With harmonic transition-state theory on RPBE//rev-vdW-DF2, we obtain for the reaction TiCpCl3* → TiCl3* + (Cp)* on Al-terminated Al3Ti(110) precovered with 2.9 CH3CH(CH2)CH3 per nm² (1.4 nm² cell) (remark: the program warned about an electronic state; the barrier may be too high, as the path starts above the reactants' lowest state; the layer rearranges into a higher form than its reference, and a lower one may exist; the search may have missed a lower arrangement of the layer; may be too fast, as any rise to the separated fragments isn't counted; the reactant is unbound in this method, so this means little) a log10 kf(200 °C) in s⁻¹ of -13.9, a log10 kf(300 °C) in s⁻¹ of -9.3 and a log10 kf(400 °C) in s⁻¹ of -6.1.
With r2SCAN on HSE06 geometries, we obtain for the C–Mg complex (CO–MgZr) in monoclinic ZrO₂ in P2₁/c (charge -1, spin 1/2, on the O site with 3 Zr at a mean 2.09 Å, about C1 symmetry, nucleus: O with 4 Zr at 2.15 to 2.29 Å, 4.77 Å from the atom with the most spin) (remark: this charge is never the stable one) a CQ(¹⁷O) of -0.54 MHz and a Voronoi atomic spin population ρ of 0.007 electrons.
Calculations on Cr on the Ti site (CrTi) in tetragonal TiSrO₃ in I4/mcm (charge -1, spin 3/2, about C1 symmetry, nucleus: O with 1 Ti at 1.87 Å, 1 Cr at 1.98 Å and 3 Sr at 2.67 to 2.76 Å, 1.98 Å from the atom with the most spin, mean of 3 alike) with r2SCAN on HSE06 geometries (remark: some of the distortion may be the host's own; its structure isn't quite that of the measured centre) yield a CQ(¹⁷O) of -1.76 MHz and a Voronoi atomic spin population ρ of 0.021 electrons.
With optB86b-vdW, we obtain for a ZrSSe/ZrS₂ van der Waals bilayer midway between AbC AbC and AbC BcA stacking, upper ZrSSe layer with S facing ZrS₂, Se facing vacuum and Zr in between (stacking written from the bottom layer up, anion sites capitalized, lattice mismatch fully accommodated by strain) (remark: not checked against measurements; sensitive to the choice of valence shells) a relative energy with respect to AbC AbC stacking of 26.68 meV per unit cell and a vertical separation between the closest atomic planes of neighboring layers of 3.076 Å.
Calculations on In_Hf defect near the interface between amorphous HfO₂ and the amorphous InGa₃Zn₂O₈ beneath it (a-HfO₂ side, 5.7 Å from interface 2, site with 7 O nearest neighbors) with HISS (remark: one site in one model; includes a wider rearrangement of the stack; involves a charge at which the stack's own anions bond to each other; not converged with the cell's size; the same calculation in HSE06 missed its lab check) yield an Et − Ev (+1/-1), a-InGa₃Zn₂O₈ of 1.45 eV.
With HSE06-D3(BJ) on r2SCAN+rVV10 geometries, we obtain for an antiparallel bilayer of H-WTe2 on GaS sliding from AbbA BaB to AbbA CbC stacking (stacking written from the bottom layer up, anion sites capitalized, lattice mismatch fully accommodated by strain) (remark: not checked against measurements) a shift in the vacuum electrostatic potential step, Δ(V_above − V_below) of -14.6 mV and a switchable 2D polarization (half the absolute change in out-of-plane dipole moment per unit area) of 0.065 pC/m.
With HSE06 on r2SCAN geometries, we obtain for an O atom (bonded to 2 Ga and 1 Zn; to 3 Ga and 1 Zn without the defect; 2.20 Å from the defect) at an O vacancy (charge 0; the missing O was bonded to 3 Ga; nearest metals Ga at 1.3 Å, Ga at 1.8 Å, Ga at 2.9 Å, Zn at 3.4 Å and Ga at 3.5 Å) in amorphous Ga-Zn oxide (Ga:Zn = 2:1) (remark: such values missed their lab check; a learned potential made the glass; includes a lasting rearrangement of the glass) a ¹⁷O QCC (C_Q) of 5.38 MHz.
With B2GP-PLYP-D3(BJ)//ωB97X-D3(BJ), we obtain for the gas-phase ion-pair formation e⁻ + SbMe2Ph → SbMePh⁺ + CH3⁻ + e⁻ (remark: not checked against measurements) a thermochemical threshold at 0 K of 9.43 eV.
With r²SCAN, we obtain for the O atom (of those within 4 Å) whose 1s level changes most at an O vacancy (charge 0) in Ga₂O₃ in the amorphous state (remark: such values missed their lab check; a learned potential made the glass; some sites include a lasting rearrangement of the glass) a mean abs(C_Q) of ¹⁷O over 33 sites of 5.37 MHz, a minimum absolute nuclear quadrupole coupling constant C_Q of oxygen-17 among 33 sites of 2.50 MHz, a largest absolute ¹⁷O quadrupole coupling constant C_Q among 33 sites of 7.29 MHz, a standard deviation (1σ) of the magnitude of the ¹⁷O quadrupolar coupling constant C_Q over 33 sites of 1.06 MHz and a mean absolute value of C_Q(O-17) over the 28 sites bonded to 3 Ga of 5.58 MHz.
With RPBE//rev-vdW-DF2, we obtain for cleavage of CH₄* into CH₃* and H* on Rh(211) with 7.5 CH₃ per nm² preadsorbed (surface cell area 1.07 nm²) an activation energy (Ea) relative to the adsorbed reactant state of 2.08 eV, an Ea of the reverse step, with the products adsorbed apart as the reference of 0.31 eV, an energy of the activated complex relative to the reactant in the gas phase of 2.13 eV and a ΔΔE_TS (covered − clean, each vs. gas phase) of 1.42 eV.
With ωB97X-D3(BJ), we obtain for the gas-phase protonolysis TS for BBr(OCH₃)₂ + CH₃OH → B(OCH₃)₃ + HBr (via the spin-singlet route) a r(B–Br) for the bond being broken of 2.52 Å, a bond order (Mayer) of the B–Br bond undergoing cleavage of 0.52, a r(H–O) for the bond being broken of 1.02 Å, a bond order (Mayer) of the H–O bond undergoing cleavage of 0.75, a B···O separation in the nascent bond of 1.55 Å and a Mayer bond order (MBO) of the B–O bond being formed of 0.79.
With HSE06 on r2SCAN geometries, we obtain for interstitial Na at the perfect screw dislocation in ZnTe in F-43m (Burgers vector 1/2⟨110⟩, line along ⟨110⟩, lowest core structure found, one defect per 17.3 Å of line) (remark: the same calculation in r2SCAN missed its lab check in Si; the core shifts or is rebuilt, so it depends on the defects' spacing) a segregation energy to the dislocation with EF at VBM + 0.13 eV, sign chosen so that positive means attraction of 1.12 eV and a segregation energy to the dislocation with EF at VBM + 1.84 eV, sign chosen so that positive means attraction of 1.40 eV.
With r²SCAN, we obtain for InAlP2 (P-4m2) with C on 6.25% of the P sites (1.4×10²¹ cm⁻³) (ordered alloy, periodic array of neutral dopants, at the undoped r2SCAN lattice, no spin-orbit coupling) (remark: the same calculation in HSE06 missed its lab check) a m_opt (pristine host, rigid-band model, equal hole density) of 0.694 mₑ and an unscreened plasma energy Ep for an equal density of holes in the frozen band structure of the undoped crystal of 1.64 eV.
Calculations on [TiO(C₂H₅NO₂)₂(H₂O)₃]²⁺ in aqueous solution (distorted octahedral, singlet, ligand bound by 2 carboxyl O, protonated at amine N ×2; ligand, in any protonation state: glycinate) with B3LYP-D4/C-PCM with no outer waters yield a min. Ti–O bond length (ligand carboxyl O) of 2.002 Å, a Ti–O(ligand carboxyl) bond length (max.) of 2.239 Å, a Ti–O(oxo) bond distance of 1.634 Å, a length of the shortest Ti–OH₂ bond of 2.057 Å and a length of the longest titanium–water bond of 2.125 Å.
With r2SCAN+rVV10, we obtain for free-standing TiO₂ in the rutile structure (P42/mnm, (001) slab, thickness = 10 cation layers) (p(2×2), both faces with 4 O replaced by 2 F apiece, per 84 Å² cell) (remark: not checked against measurements) a (d_1,2 − d_bulk)/d_bulk for cation planes numbered from the surface (mean over both sides of the slab) of -13.2 %, a (d_2,3 − d_bulk)/d_bulk for cation planes numbered from the surface (mean over both sides of the slab) of 12.1 %, a (d_3,4 − d_bulk)/d_bulk for cation planes numbered from the surface (mean over both sides of the slab) of -9.8 %, a (d_4,5 − d_bulk)/d_bulk for cation planes numbered from the surface (mean over both sides of the slab) of 9.6 % and a (d_5,6 − d_bulk)/d_bulk for cation planes numbered from the surface (mean over both sides of the slab) of -9.1 %.
With HSE, we obtain for Pd on Li's site in ferroelectric LiTaO3 in R3c (remark: a charge may not be stable) a no-phonon line energy for electron trapping by the defect in charge state +2 of 3.08 eV, a lattice reorganization energy λ (e⁻ capture, initial q = +2) of 1.46 eV, an average vibrational quantum for electron capture by a centre of charge +2 of 70 meV, a lower-bound estimate of the Huang–Rhys parameter S for electron trapping in charge state +2 of 21.0, a classical activation energy for non-radiative electron capture by a centre of charge +2 of 0.45 eV and a free-to-bound emission peak (radiative electron capture, initial q = +2) of 1.63 eV.